Computed values

Crystal & Case & Theory & Remark & Result \\
\hline
NO-covered Rh(111) & 1.01 nm² surface supercell & rev-vdW-DF2 & - & work function (1.0 per nm²) 5.64 eV; mean Bader charge per adsorbate (1.0 per nm²) -0.48 e; work function (4.0 per nm²) 6.09 eV; mean Bader charge per adsorbate (4.0 per nm²) -0.44 e; work function (6.0 per nm²) 6.28 eV; mean Bader charge per adsorbate (6.0 per nm²) -0.41 e \\
polar orthorhombic Hf0.5Zr0.5O2 (space group 29) with a cation-site Sn fraction of 12.5% & fully relaxed at zero stress, one Hf14Zr14Sn4O64 special quasirandom structure, uniform switching path that exchanges the polar and spacer layers & LDA & not checked against measurements & switching barrier 96.1 meV per formula unit; energy of the reversed state relative to the start, with the dopants left in place 1.4 meV per formula unit; spontaneous polarization (half the charge switched along c) 53.4 μC/cm² \\
tetragonal (P42/nmc) ZrO2 with La on 12.5% of the cation sites and compensating vacancies on 3.12% of the O sites, with the dopants filling adjacent cation planes in turn, normal to the polar phase's b axis & stress-free, Zr28La4O62 cell & PBEsol & the same calculation in r2SCAN+rVV10 missed its lab check; the tetragonal cell is distorted, and is tetragonal only on average & energy relative to the polar Pca21 phase -34.9 meV per formula unit \\
gas-phase dissociative ionization e⁻ + BH2(SiMe3) → BH2⁺ + SiMe3 + 2 e⁻ & - & CCSD(T)//ωB97X-D3(BJ) & not checked against measurements & thermochemical threshold energy at 0 K 11.93 eV \\
O vacancy in amorphous In–Ga–Zn–O with a cation ratio In:Ga:Zn of 2:1:3 & realization no. 1 of the 162-atom cell & HISS + transition-state theory with r2SCAN prefactors & a learned potential made the glass; not checked against measurements; corrected for the glass's own relaxation & log10 of the defect's diffusivity in cm²/s (charge +2, at 100 °C) -25.9; log10 of the defect's diffusivity in cm²/s (charge +2, at 200 °C) -20.7; log10 of the defect's diffusivity in cm²/s (charge +2, at 300 °C) -17.3; log10 of the defect's diffusivity in cm²/s (charge +2, at 400 °C) -15.0 \\
clean (2×1)-reconstructed Si0.75Ge0.25(001) under −1.0% epitaxial strain, matched to Si & reaction BH3(g) → BH2* + H* (dissociative adsorption) at the two atoms of one dimer (bare Ge and bare Ge), surface cell area 2.36 nm² & transition-state theory on RPBE//r2SCAN+rVV10 & r2SCAN+rVV10 missed its lab check on barriers; one random arrangement of the alloy & log10 of the rate constant of crossing the barrier in s⁻¹ (from the adsorbed state, 400 °C) 11.9; log10 of the rate constant of crossing the barrier in s⁻¹ (from the adsorbed state, 600 °C) 12.2; log10 of the rate constant of crossing the barrier in s⁻¹ (from the adsorbed state, 800 °C) 12.4 \\
clean W(100) surface & one impact of a neutral 15 eV He atom, perpendicular impact on a slab at 0 K, lateral offsets of 0.81 Å from an uppermost W and 1.67 Å from W lying 1.5 Å below the top, depth positive below the highest host atom & r2SCAN molecular dynamics & one trajectory, not a mean & depth of the projectile (at 0.5 fs) -3.42 Å; depth of the projectile (at 2.9 fs) -2.77 Å; depth of the projectile (at 5.3 fs) -2.12 Å; depth of the projectile (at 7.8 fs) -1.47 Å; depth of the projectile (at 10.6 fs) -0.85 Å; depth of the projectile (at 11.1 fs) -0.77 Å \\
Cu(100) with 3.9 Cl per nm² on its terrace & etch step *CuCl + *Cl → CuCl2(g) (the Cu is an adatom, and takes Cl from the terrace), 1.01 nm² cell & rev-vdW-DF2//r2SCAN+rVV10 & not checked against measurements & reaction energy (to the adsorbed products, before desorption) -0.13 eV \\